{"compound": "Sc₃GaAlN₅", "space_group": "I4mm, tetragonal", "method": "DD-r2SCANH", "calculated VBM–CBM gap [eV]": 1.49}